MnHCl4 (space group C2/c) by hybrid DFT (HSE06) → calculated energy band gap of an isolated layer 1.84 eV
ZrNbS4 (space group P2/m) by r2SCAN+rVV10 → calculated energy band gap of an isolated layer 0.00 eV